DFT results

Cs$_{2}$La$_{2}$TeSe$_{3}$ (space group #156), (11$\bar{2}$0) plane strained biaxially by +2%
functional: DFT (PBEsol)
atomic volume: 37.3 Å³ per atom

AlAsSiS (space group #156), (0001) plane strained biaxially by +1%
functional: PBEsol+D3(BJ)
atomic volume: 21.4 Å³ per atom

TiV$_{5}$W$_{2}$ (space group #139)
functional: DFT (r2SCAN)
atomic volume: 14.3 Å³ per atom

SrHgSn$_{2}$ (space group #63)
functional: DFT (r2SCAN)
atomic volume: 30.1 Å³ per atom

FeSeO (space group #14), at 15 gigapascals
functional: DFT (r2SCAN)
atomic volume: 11.1 Å³ per atom

Ru$_{3}$Pt$_{2}$NiAl$_{2}$ (space group #123)
functional: PET-MAD-S 1.6 (machine-learned potential)
atomic volume: 13.4 Å³ per atom

La$_{2}$ZrN$_{2}$Se$_{2}$ (space group #139)
functional: DFT (PBEsol)
atomic volume: 19.7 Å³ per atom

BaCaAl$_{4}$Se$_{4}$Te$_{4}$ (space group #21)
functional: N12
atomic volume: 29.8 Å³ per atom